According to PBEsol, a neutral Au antisite on the Cu site (Au_{Cu}) in ZrAuCu4 in #216 (supercell of 24 atoms) has an electronic density of states near the Fermi level (within about 0.4 eV) of 0.445 states/eV per atom.
According to LAK, the (10-10) surface of MgCd2Se3 in P-3m1 (13.7 Å film) has an electron affinity of 4.88 eV.
According to HSE06, Au3SnSb2 in #69 has a calculated E_gap of 0.00 eV.
According to PBEsol, MgHf2Rh4Zn in #166 (remark: doubtful) has an electronic density of states near the Fermi level (within about 0.4 eV) of 0.283 states/eV per atom.
According to PBEsol, Au substituting for Pd (next to 8 Pd and 4 W) in WPd7 in I4/mmm (1 in 28) (remark: doubtful: it relaxed to a cell whose proportions differ from the given one's by over 8%) has an electronic density of states near the Fermi level (within about 0.4 eV) of 0.856 states/eV per atom.
At the r²SCAN level, Mn substituting for Mg in Mg2C3 in Pnnm (1 in 16) shows a cell spin magnetic moment of 5 μB and a maximum atom-resolved spin moment of 4.037 μB.
At the GAM level, an Au-on-Mg substitution (Au_{Mg}) in Mg2V2O7 (magnesium pyrovanadate) in #15 (1 in every 8 substituted) (remark: doubtful) shows a calculated widest DOS gap near the Fermi level EF of 1.028 eV.
At the PET-OMat-S (machine-learned potential) level, the (110) surface of Ti4Ag3 in I4/mmm (4.1 Å film) shows an E_surf of 1.49 J/m².
According to r²SCAN, a neutral Kr interstitial in Sr2Ga2Ge in C2/m (30-atom cell) has a maximum displacement of a host atom from its unrelaxed position of 0.664 Å.
According to DD-PBE0, Hf substituting for W in WAlO4 in C2/m (1 in 8) has a calculated widest DOS gap near the Fermi level EF of 2.500 eV and a calculated HOMO-LUMO gap of 2.500 eV.
According to rev-vdW-DF2, neutral H in an interstitial position (H_{i}) in MnGe2Cl6 in #12 (supercell of 27 atoms) has a maximum displacement of a host atom from its unrelaxed position of 0.657 Å.
At the HSE06 level, a (11-20) film of TiV2C2 (about 7 Å thick (on the ordered crystal's own axes), with Mo for the outermost Ti) shows a calculated E_gap of 0.00 eV.